Formula  System  Functional  Remark  Mean electrostatic potential at the upper layer's atoms minus the lower's [mV]
anti-aligned SnS2 bilayer in the AbC AcB registry  under a vertical pressure of 1 GPa, sites lettered from the bottom, anions in capitals  rev-vdW-DF2 with spin-orbit coupling  not checked against measurements  30.5
AcBbA BcCaB-stacked α-In2Se3 bilayer with the fourfold-coordinated sides facing inward  at -4% biaxial strain, sites lettered from the bottom, anions in capitals  rev-vdW-DF2 with spin-orbit coupling  not checked against measurements; a layer's own planes slip at some shifts, so it may keep its form only by symmetry  -17.2